crystal	case	functional	remark	¹⁷O C_Q [MHz]
underdense amorphous InGaZnO4 of density 5.53 g/cm³	O atom (bonded to 1 Ga and 3 Zn at 1.92 to 2.08 Å), defect-free, quenched sample 6	LAK on r2SCAN geometries	such values missed their lab check; a learned potential made the glass	-1.78